Ti3Pt4 (space group I4/mmm) / r2SCAN (remark: doubtful: two programs disagree under PBEsol) / c-axis length: 19.91 angstrom
KRuBi₂O₆ (space group R3), -2.4% equibiaxial strain in (0001) / HSE06 / net magnetic moment μ: 0.30 μ_B/atom